DFT results

- Cs2KTiF6 (Immm), (001) surface, ending in KTiF4 over F, from the bulk band edges: HSE06 ionization potential 3.82 eV
- orthorhombic Sn2IF3(172) (Cmcm), top layer Sn0.5I0.5 (out of Sn2IF3), then Sn1.5I0.5F3 (out of Sn2IF3) and Sn2IF3, from the bulk band edges: HSE06 ionization potential 5.98 eV
- rhombohedral AuScO2(01-12) (R-3m), top layer O, then AuSc, from the bulk band edges: r2SCAN ionization potential 5.06 eV
- Ag2GaBSe4 (I-4), (110) surface, ending in Se over AgGa, from the bulk band edges: r2SCAN ionization potential 5.56 eV
- BaLaAgTe2S (Cmcm), (130) surface, ending in Ag over S, from the bulk band edges: HSE06 ionization potential 4.76 eV
- AgAuP3 (C2/m), (111) surface, ending in half a plane of Ag over P, from the bulk band edges: HSE06 ionization potential 5.14 eV
- BeB12C2 (R-3m), (10-14) surface, ending in 3 B over 3 B and C, from the bulk band edges: HSE06 ionization potential 5.98 eV
- Bi2SeS2 (Immm), (101) surface, ending in half a plane of Se over S, from the bulk band edges: HSE06 ionization potential 5.73 eV
- hexagonal K3As(0001) (P63/mmc), top layer K, then KAs, from the bulk band edges: HSE06 ionization potential 2.38 eV
- AlSiSe3 (P-31m), (10-12) surface, ending in half a plane of Se over half a plane of Se, AlSi, half a plane of Se and 2 Se, from the bulk band edges: HSE06 ionization potential 6.39 eV
- orthorhombic BaZnOS(100) (Cmcm), top layer BaZnOS, then BaZnOS, from the bulk band edges: r2SCAN ionization potential 4.52 eV
- monoclinic Ba2Cu2O3(111) (C2/m), top layer O, then Cu, from the bulk band edges: r2SCAN ionization potential 3.76 eV